Calculated properties

Within transition-state theory on RPBE//r²SCAN+rVV10, the reaction NH3(g) → NH2* + H* (dissociative adsorption) at two neighbouring rebonded atoms at a step's foot (bare Si and bare Si) on bare Si(001)-(2×1) surface with rebonded SB steps (cell cross-section 4.73 nm² parallel to the surface) (remark: r2SCAN+rVV10 missed its lab check on barriers; its electronic state is in doubt; other bonds change too; the steps were kept buckled, though a level form with spins is lower in some methods) is found to have a log10 of the surface reaction rate constant in s⁻¹, starting from the adsorbed state, at 400 °C of 8.0, a log10 of the surface reaction rate constant in s⁻¹, starting from the adsorbed state, at 600 °C of 9.0, a log10 of the surface reaction rate constant in s⁻¹, starting from the adsorbed state, at 800 °C of 9.6 and a log10 of the surface reaction rate constant in s⁻¹, starting from the adsorbed state, at 1000 °C of 10.1.
Within transition-state theory on rev-vdW-DF2//r²SCAN+rVV10, the reaction H* + H* → H2(g) (recombinative desorption) at the two atoms of one dimer (Ge-H and Ge-H) on strained Si₀.₅Ge₀.₅(001)-(2×1):H, lattice-matched in plane to Si (strain −2.0%) (cell cross-section 2.36 nm² parallel to the surface) (remark: r2SCAN+rVV10 missed its lab check on barriers; a higher saddle may lie on the way; one random arrangement of the alloy; other bonds change too; the surface rearranged as it relaxed) is found to have a log10[k(400 °C)/s⁻¹] of -0.5, a log10[k(600 °C)/s⁻¹] of 2.8, a log10[k(800 °C)/s⁻¹] of 4.8 and a log10[k(1000 °C)/s⁻¹] of 6.3.
Within transition-state theory on r²SCAN+rVV10, the reaction O-MoOCl3* + H2S → O-MoOCl2(SH)* + HCl (co-reactant's ligand exchange; following O-H* + MoOCl4 → O-MoOCl3* + HCl; the grafted Mo is bonded to one O of the surface) on SiO₂(101) surface (α-cristobalite) bearing 4.9 OH/nm² as single silanols (cell cross-section 1.63 nm² parallel to the surface) (remark: this method missed its lab check on barriers; the products lie above the transition state) is found to have a log10 of the surface reaction rate constant in s⁻¹, starting from the adsorbed state, at 300 °C of 8.1 and a log10 of the surface reaction rate constant in s⁻¹, starting from the adsorbed state, at 400 °C of 8.7.